DFT results

We ran HSE06@PBE on trigonal PbSiCl6 [P312] and found that its calculated band gap is 4.51 eV.

When a (11-20) slab of hexagonal TaNbP2 [P-6m2] (5.0 Å thick film) is calculated with DFT-PBE, the density of states within about 0.2 eV of the Fermi level is 0.965 states/eV per atom.

When a 2D sheet of monoclinic SnSSe [Cm] (layer count 2) is calculated with PBE+D3(BJ), the mean distance to the nearest neighbour is 2.623 Å, the height between the outermost atoms is 9.220 Å and the mean spacing of the layers is 5.945 Å.

When the (100) surface of Ti4O5 [I4/m] (13.3 Å film) is calculated with r2SCAN+D3(BJ)-ATM, the calculated band gap is 0.00 eV.

When orthorhombic MgZnGeO4 [Imma] is calculated with LAK, the calculated band gap is 2.73 eV.

When cubic Na3AgIn2 [Fd-3m] is calculated with PET-OMat-S (machine-learned potential), the formation energy is -0.15 eV per atom.

We ran r2SCAN+rVV10 on Fe substituting for Mo (next to 6 Te) in Mo2SSeTe2 [P3m1] (1 in 8) and found that its net spin moment of the cell is 2.001 μB and its largest spin moment on one atom is 2.560 μB.

We ran PBE+D3(BJ) on Ga2TeSe [R3m] and found that its volume is 27.1 Å³ per atom.

We ran DFT-PBE on TaNb2N3 [R32] and found that its density is 10.34 g/cm³, its mean distance to the nearest neighbour is 2.231 Å, its lattice constant a is 5.123 Å, its lattice constant c is 8.664 Å, its mean distance from Ta to its 6 nearest neighbours is 2.230 Å and its mean distance from Nb to its 6 nearest neighbours is 2.239 Å.

We ran DFT-PBE on a (010) slab of orthorhombic PdNiSi2 [Pmc21] (11.9 Å thick film) and found that its surface energy is 1.70 J/m².

When the (100) surface of Ga4AlAs5 [Imm2] (4.0 Å film) is calculated with DFT-PBEsol, the mean distance to the nearest neighbour is 2.407 Å, the distance between the film's outermost nuclei is 2.531 Å and the shortest distance between two atoms is 2.406 Å.

We ran revPBE+D3(BJ) on orthorhombic Ga2SeS [Pmn21] and found that its calculated smallest direct gap is 1.767 eV.

We ran SevenNet-0+D3(BJ) (machine-learned potential) on monoclinic CdHgTe2 [Cm] and found that its formation energy is -0.23 eV per atom.

When a neutral vacant S site (next to 1 Hf and 2 Zr) in a sheet of HfZr2S6 (27 atoms per supercell) is calculated with DFT-PBEsol, the height between the outermost atoms is 3.116 Å, the mean outward shift of the defect site's first shell of neighbours is 0.321 Å and the largest shift of a host atom is 0.327 Å.

When tetragonal LiCd [P4/mmm] is calculated with DFT-PBE, the volume is 18.4 Å³ per atom.

We ran DFT-PBE on Pt2Ni2Cd3Sn3 [Pm] and found that its density of states within about 0.4 eV of the Fermi level is 0.349 states/eV per atom.

When a (10-10) slab of hexagonal CsC8 [P6/mmm] (4.3 Å thick film) is calculated with DFT-PBEsol, the work function is 4.20 eV.

We ran DFT-PBE on the (010) surface of Ga2Al3P3As2 [Cm] (3.9 Å film) and found that its calculated band gap is 2.00 eV.

When the (001) surface of rock-salt InN [Fm-3m] (4.7 Å film) is calculated with DFT-PBEsol, the density of states within about 0.2 eV of the Fermi level is 0.094 states/eV per atom.

When trigonal B6P5N [P31m] is calculated with PET-MAD-S 1.6 (machine-learned potential), the volume is 10.6 Å³ per atom.

When rhombohedral Co4Si3Ge [R3] is calculated with vdW-DF-cx, the volume is 11.1 Å³ per atom.

We ran DFT-PBE on the (100) surface of RuNiGe2 [Pmn21] (9.4 Å film) and found that its surface energy is 1.56 J/m².

We ran BLYP on a neutral Te vacancy (next to 6 Sb) in a sheet of GeSb2Te4 (28-atom cell) (remark: doubtful) and found that its ionization energy is 4.27 eV.

When a neutral Te-on-Ti antisite in hexagonal WTiS2Te2 [P-6m2] (24-atom supercell, referenced to the pure elements) is calculated with PBE+D3(BJ), the formation energy is 2.53 eV.

We ran DFT-PBEsol on a (110) slab of orthorhombic IrMoO5 [Amm2] (6.8 Å thick film) and found that its work function is 6.40 eV.

When the (001) surface of rutile HfO2 [P42/mnm] (6.4 Å film) is calculated with DFT-PBEsol, the electron affinity is 2.25 eV. Experiment gives HfO2 (phase not stated) an electron affinity of 2.5 eV.

We ran DFT-r2SCAN on Al3P2As [Imm2] and found that its calculated widest gap near the Fermi level is 1.801 eV and its calculated gap between filled and empty levels is 1.801 eV.

We ran MACE-MPA-0 (machine-learned potential) on a neutral vacant Sr site in monoclinic SrSiN2 [P21/c] (32-atom supercell, referenced to the pure elements) and found that its formation energy is 4.28 eV.

We ran optB86b-vdW on a 2D sheet of rhombohedral GeBi2Te4 [R-3m] (layer count 2) and found that its electron affinity is 4.38 eV.

We ran vdW-DF-cx on a sheet of InSbTeSe2 (remark: doubtful) and found that its ionization energy is 5.65 eV.

When a (11-20) slab of trigonal SiGe [P3m1] (H-terminated 7.9 Å slab) is calculated with DFT-PBEsol, the ionization energy is 4.55 eV.

When a 2D sheet of BiSb3S6 is calculated with PBE+D3(BJ) (remark: doubtful), the ionization energy is 5.64 eV.